theta-Al2O3 in C2/m, N on O's site next to a vacancy of Al, charge 0, spin 1, on the Al site with 4 O at a mean 1.77 Å and the O site with 3 Al at a mean 1.83 Å, about Cs symmetry, nucleus: O with 4 Al at 1.79 to 2.02 Å, 3.2 Å from the atom with the most spin; r2SCAN on HSE06 geometries (remark: in a test radical the isotropic part was over 25% off the all-electron value); a_iso(¹⁷O) -6.77 MHz; A_dip(¹⁷O) (A∥ = A_iso + 2A_dip) -1.19 MHz
MgZn3Se4 in No. 215, C at an interstitial site (C_i), alloy with an ordered atomic arrangement; G0W0@r2SCAN + r2SCAN relaxation energies (remark: a lower state may be missing; the host's gap may be too narrow; not converged with the cell's size; not checked against measurements); (2+/1+) double donor level above the valence band 0.86 eV
a-In–Ga–Zn–O with cation ratio In:Ga:Zn = 1:1:2, Zn atom (with a share of the trapped electrons; neighbours O at 1.97, 2.05 and 2.12 Å; nearest metal In at 2.60 Å; 2.46 Å from the defect) at interstitial H (charge -1; as a hydroxyl; nearest metals Zn at 2.5 Å, Zn at 2.5 Å, Zn at 2.7 Å, Ga at 2.8 Å and In at 3.1 Å); LAK ΔSCF on r2SCAN geometries (remark: not checked against measurements; a learned potential made the glass; it may ionize in a larger cell; metals trap two of the electrons, and in HSE06 such forms are almost never as stable as charge +1; includes a lasting rearrangement of the glass; without the cell's charged background, about 0.2 eV higher per unit of positive charge); zinc 2p core-level binding energy minus its mean value in the film without defects -0.57 eV
Li-Hf co-doped wurtzite AlN with 2.08% Li and 4.17% Hf on the cation sites, stress-free, single Al45Hf2LiN48 special quasirandom structure, collective polarization reversal through the hexagonal-BN-like intermediate; r2SCAN+rVV10 (remark: this method missed its lab check; real films switch at far lower fields); intrinsic coercive field for forward switching, from the steepest slope of the energy path 25.5 MV/cm; ideal coercive field from the steepest point of the switching energy profile, backward 25.4 MV/cm
F-terminated monoclinic HfO2(001) (7.6 bridging F/nm²), F atom (bonded to Hf of the surface) of reacted MoF6 (split into F5Mo (on Hf and O) and F (on Hf)), θ = 0.95 nm⁻²; r2SCAN ΔSCF on r2SCAN+rVV10 geometries (remark: its lab check passed, but had no case like this; one of several forms of this termination; the surface is metastable, as it has a lower form; other products may be lower); BE(F 1s) relative to E_vac of the surface prior to adsorption (single-line experimental calibration) 689.92 eV
β-silicon nitride in No. 176, P–O complex (P_Si–O_i), charge 0, Cs symmetry, atom: the defect's P, with 1 O and 3 N as neighbours; DFT-r2SCAN; on-site IFC along the stiffest principal axis (rest of the lattice fixed) 66.1 eV/Å²; middle eigenvalue of the on-site force-constant matrix with all other atoms held fixed 46.9 eV/Å²; on-site force constant along the softest direction (all other atoms fixed) 40.3 eV/Å²
Li substituted at the W position in non-crystalline W36Si14N50, site average; DFT-r2SCAN (remark: not checked against measurements; a learned potential made the glass; the glass settled further at some sites; sites were chosen for an easy hop of the host's atom); activation barrier for a jump into an adjacent vacant W site 0.36 eV
Ga segregated at the Σ3 (112)[1-10] symmetric tilt grain boundary in fcc Cu, solute replacing Cu at the GB plane, 0.63 nm² of boundary per solute atom; DFT-r2SCAN (remark: this method missed its lab check); energy change on moving the solute from a substitutional site in bulk Cu to the segregation site -0.03 eV
GaN (gallium nitride), As–Mn complex (AsN–MnGa), charge -1, spin 5/2, about C3v symmetry, nucleus: Ga with 4 N at 1.96 to 1.98 Å, 5.66 Å from the atom with the most spin; DD-PBE0 on HSE06 geometries; nuclear quadrupole coupling constant (NQCC) of gallium-69 9.41 MHz; Voronoi atomic spin population ρ 0.005 electrons
amorphous In-Zn-O with In:Zn = 2:1, O atom (neighbours Zn at 2.02 Å (which has 4 O), In at 2.10 Å (5 O), In at 2.14 Å (4 O), In at 2.19 Å (6 O)), undefected host, quenched structure no. 6, broadening width 1 eV, energies corrected to reproduce the experimental peak in ZnO; LAK with a full core hole on r2SCAN geometries (remark: such values missed their lab check; a learned potential made the glass); O K-edge absorption threshold (taken at a cross-section of 0.25 Mb) 532.02 eV; centre of gravity of the oxygen K-edge X-ray absorption spectrum over 528–548 eV 538.14 eV; location of the 1st of 2 maxima in the O K-edge absorption cross-section 533.8 eV; position of the 2nd of 2 oxygen K-edge absorption peaks 536.7 eV
gaseous MoO(OH)2, name: dihydroxooxomolybdenum; binary-encounter-Bethe (BEB) theory on G0W0 levels//ωB97X-D3(BJ) (remark: not checked against measurements; a ground state's spin is unsure); Maxwellian electron-impact ionization rate coefficient at Te = 2 eV 2.8e-16 m³/s; Maxwellian electron-impact ionization rate coefficient at Te = 3 eV 2.2e-15 m³/s; Maxwellian electron-impact ionization rate coefficient at Te = 5 eV 1.4e-14 m³/s; Maxwellian electron-impact ionization rate coefficient at Te = 10 eV 7.1e-14 m³/s
amorphous InGaZnO4 with 6.9 OH per nm², band of the Al-O stretch of OH bonded to Al (mixed with the skeletal bend at Ga bonded to five O; the lower in wavenumber of 2 such; one mode per cell) at the reacting site after the step O-AlMe(OiPr)* + H2O → O-Al(OH)(OiPr)* + CH4 (earlier: AlMe2(OiPr) monomer binds at O-H and loses Me as CH4), 1.2 nm² cell; rev-vdW-DF2 (remark: such values missed their lab check in r2SCAN+rVV10; one small patch, and a learned potential made the glass; the product may have lower forms); harmonic frequency 763 cm-1
Si (silicon), substitutional Bi impurity (BiSi), charge 0, spin 1/2, about Td symmetry, nucleus: Si with 4 Si at 2.36 Å, 4.48 Å from the atom with the most spin, mean of 6 alike; PBEsol on HSE06 geometries (remark: the cell is far too small for this state); Voronoi atomic spin population ρ 0.003 electrons
Ir(111)-(2×2)-O (θ = 1/4, fcc sites), C atom (bonded to 3 F, and to O of the surface) of intact adsorbed CF3, θ = 0.98 nm⁻²; RPBE ΔSCF on r2SCAN+rVV10 geometries (remark: its lab check passed, but had no case like this; a bond of the surface opens); C 1s BE (vs. EF, one-point calibration to experiment) 291.08 eV
the gas-phase ligand exchange HfH2I2 + BH3 → HfH3I + BH2I; collision-limit rate theory on r2SCAN-D4//ωB97X-D3(BJ) (remark: not checked against measurements; no saddle was found, and the real rate may be far lower; one step's saddle wasn't found in DFT; the pair may be trapped as a complex); upper bound on log10(k∞/cm³ molecule⁻¹ s⁻¹) at 100 °C -26.8; upper bound on log10(k∞/cm³ molecule⁻¹ s⁻¹) at 200 °C -22.9; upper bound on log10(k∞/cm³ molecule⁻¹ s⁻¹) at 300 °C -20.4; upper bound on log10(k∞/cm³ molecule⁻¹ s⁻¹) at 400 °C -18.6
gas-phase proton-transfer reaction SnCl2 + CH3SH → Sn(CH3S)Cl + HCl; ωB97X-D3(BJ); reacting Sn-Cl bond length in reactant 1 2.35 Å; Mayer bond order of the reacting Sn-Cl bond in the first reactant 1.01; q_Hirshfeld(Sn) in the first reactant 0.49 e; length of the hydrogen–sulfur bond that reacts in the second reactant 1.34 Å; Mayer bond order (MBO) of the reactive H–S bond in the second reactant 0.98
Y (yttrium) in No. 194, (10-10) cleavage, interlayer spacing 2.13 Å at the cleavage plane; PBEsol on rescaled r2SCAN geometries (remark: not checked against measurements); ideal work of separation to form two surfaces relaxed with (1×1) periodicity 2.15 J/m^2; unrelaxed work of separation (both surfaces combined) 2.22 J/m^2; critical stress σc for rigid cleavage, estimated at the r²SCAN peak-stress opening 9.30 GPa
bulk diffusion of Cl in Rh; r2SCAN+rVV10 (remark: the same calculation in r2SCAN missed its lab check); relative stability of substitutional Cl (energy above the lowest-energy Cl state there) 0.00 eV; energy of the Cl–vacancy complex on Rh sites above the most stable Cl configuration there 0.60 eV
clean Ru(10-10) surface after uptake of 4.4 N atoms/nm², reaction N(g) → N(surface), 0.92 nm² supercell; RPBE//r2SCAN+rVV10 (remark: r2SCAN+rVV10 missed its lab check; r2SCAN+rVV10's magnetism here may be an artefact); mean differential reaction energy over the range from zero to this coverage -5.40 eV
monoclinic zirconia, Zr-site Cr (CrZr), q = +1, S = 1/2, approximately C1 symmetry; DD-PBE0 on HSE06 geometries; total spin-up minus spin-down population of the Cr atoms 1.15 electrons; total spin-up minus spin-down population of the O atoms -0.17 electrons; total spin-up minus spin-down population of the Zr atoms 0.02 electrons
a-In–Ga–Zn–O with cation ratio In:Ga:Zn = 2:3:1, Ga atom (neighbours O at 1.84, 1.87, 1.88 and 1.88 Å; nearest metal Ga at 3.23 Å; 4.31 Å from the defect) at an O vacancy with one H 4.0 Å away (charge 0; as H on metal; the missing O was bonded to 2 In and 2 Ga; the metals nearest to the vacant site are In at 1.7 Å, Zn at 1.8 Å, Ga at 2.2 Å, Ga at 3.2 Å and Ga at 3.6 Å); LAK on r2SCAN geometries (remark: a learned potential made the glass; it may ionize in a larger cell; this form is never the stable one in HSE06); atomic s spin population ρs in the PAW sphere 0.005 electrons; p component of the local spin magnetization in the PAW sphere 0.004 electrons; d-orbital spin population in the atom's PAW sphere 0.001 electrons
amorphous Ga-Zn-O with Ga:Zn = 5:1, O atom (neighbours Ga at 1.82 Å (which has 4 O), Ga at 1.88 Å (4 O), Zn at 1.99 Å (4 O)), melt-quench model no. 3, without defects; DFT-r2SCAN (remark: not checked against measurements; a learned potential made the glass); initial-state ΔBE(O 1s) vs. the O mean in the defect-free film 0.45 eV
an extra Au atom in amorphous HfO2, charge +1, Fermi level at mid-gap, mean over cells' lowest sites; HSE06 on r2SCAN geometries (remark: not checked against measurements; a learned potential made the glass); solution energy relative to a free gold atom -0.84 eV
silicon vacancy close to the Si(111)/Si3N4 interface, depth 4.6 Å in Si (interface 1), site coordinated by 4 Si; DFT-r2SCAN (remark: one site in one model; one charge is only metastable; a nearby site is lower; a lower state of another sort isn't counted; the same calculation in HSE06 missed its lab check); defect level (+2/+1) above EV of silicon -0.48 eV; defect level (+1/0) above EV of silicon -0.15 eV